crystal, space group, system, functional, remark, isotropic ¹⁷⁷Hf hyperfine coupling a [MHz], axial ¹⁷⁷Hf hyperfine coupling b (A∥ = a + 2b) [MHz]
monoclinic hafnium dioxide, "P2_1/c, monoclinic", "(Mg_{Hf}–Si_{Hf}) defect complex, charge -1, spin 1/2, about C1 symmetry, nucleus: Hf with 7 O at 2.03 to 2.33 Å, 3.51 Å from the atom with the most spin", r2SCAN on HSE06 geometries, this charge is never the stable one; the isotropic part lacks core polarization, -11.1, 0.65